formula & symmetry & method & remark & formation energy [eV per atom] \\
\hline
IrMnO4 & Cmmm & RPBE & not the ground state & -1.19 \\
lithium indium ditelluride & R3m, no. 160 & DFT (PBE) & - & -0.57 \\